First-principles data

compound	space group	case	method	remark	result
SnZnCu2SSe3	P1	sulfur-site phosphorus (P_S), substituted fraction x = 1/4	SevenNet-l3i5 (machine-learned potential)	-	substitution energy 0.92 eV
Cu5Pd2Rh	Fmmm	-	PBEsol+DMFT	-	largest persistent d-electron local moment in the paramagnet 0.214 μ_B; largest equal-time local magnetic moment of any d shell 1.129 μ_B
PtWTa2	Ama2	-	BEEF-vdW	-	calculated band gap E_g 0.00 eV
Sn2AsTe	R-3m	(11-20)-oriented surface, film thickness 6.3 Å	r2SCAN	-	work function 4.59 eV
VLiN2	I-42d	vanadium-site titanium (Ti_V), substituted fraction x = 1/10	AM05	doubtful	total magnetization of the cell 0.023 μ_B; maximum atom-resolved spin moment 0.001 μ_B
lapieite (NiCuSbS3)	-	(010)-oriented surface, film thickness 11.1 Å	HSE06	-	calculated band gap E_g 1.19 eV
MnB3	C2/m	-	PBEsol	-	total magnetic moment per atom 0.22 μB per atom
Ga6Ge5	R-3c	neutral germanium-on-gallium antisite defect (Ge_Ga), supercell size: 44 atoms	HSE06	doubtful	calculated widest gap in the density of states around E_F 0.483 eV
AlGaBa	P-6m2	-	MACE-MPA-0 (machine-learned potential)	-	lowest optical phonon frequency at Γ (imaginary shown as negative) 69.80 cm-1
Nb3MoRu2	P4/mmm	(110) surface, 9.0 Å film	PBEsol	-	work function 4.60 eV
Fe2CoPd3	P4/mmm	(110) surface, 5.6 Å film	r2SCAN	-	density of states within about 0.2 eV of the Fermi energy 0.749 states/eV per atom; maximum atom-resolved spin moment 3.436 μ_B
Pt5SSe8Te	P3m1	neutral Pt vacancy (site 1 of 5), 45-atom cell	GFN1-xTB (tight binding)	-	density of states within about 0.4 eV of the Fermi energy 0.357 states/eV per atom
Ga4InAsSb4	R3m	-	HSE06	doubtful: it includes the strain energy of another functional's geometry	ΔH_f -0.24 eV/atom
Y4O2IBr3	Cm	-	r²SCAN+D3(BJ)	-	ΔH_f -2.58 eV/atom
YAsS	Pnma	sulfur-site selenium (Se_S), substituted fraction x = 1/16	r2SCAN	-	calculated occupied-unoccupied gap 0.107 eV
CdZn5SeTe5	P3m1	Sb substituting for Se, 1 in 4	LDA	doubtful: the moment doesn't fit the electron count, so bands are partly filled on this k-mesh	calculated widest gap in the density of states around E_F 0.661 eV; calculated occupied-unoccupied gap 0.000 eV